First-principles data

When a neutral vacancy on the Co sublattice in Mg<sub>4</sub>Co (space group #87) (supercell of 60 atoms) is calculated with r²SCAN+rVV10, the density of states within about 0.4 eV of the Fermi level is 0.439 states/eV per atom, the spin polarisation near the Fermi level is -30.36 %, the net spin moment of the cell is 11.61 μB and the largest spin moment on one atom is 1.467 μB.